Formula, Symmetry, Case, Functional, Result, measured
RuPdGe2, P21, "(100) surface, 9.7 Å slab", PBE, calculated electronic band gap 0.0 eV, -
In3GaAlP5, R3m, -, r2SCAN, a 4.047 Å; lattice parameter c 49.73 Å; crystal density 4.209 g/cm^3; mean nearest-neighbour distance 2.436 Å; shortest nearest-neighbor distance 2.354 Å, -
Li2AlGaO4, Pc, -, r2SCAN, atomic volume 10 Å³/atom, -
CdTe (cadmium telluride), -, "(110) surface, 11.7 Å slab", LAK, E_vac − E_CBM 3.8 eV, "CdTe (zinc blende, F-43m): electron affinity 4.28 eV (300 K)"